rev-vdW-DF2 run on CHCHC on Al-terminated Al3Ti(110) finished: shortest interfacial C–Al bond, adsorbate C to surface Al = 1.94 angstrom, shortest interfacial C–Ti bond, adsorbate C to surface Ti = 2.20 angstrom, length of the longest C-C bond within the adsorbed species = 1.44 angstrom, r_max(C–H), adsorbate-internal bonds = 1.12 angstrom
rev-vdW-DF2 run on CH3 adsorbed on bare NiAl(110), coverage 1.08 per nm², intact finished: closest bonding distance of adsorbate C to surface Al = 2.17 angstrom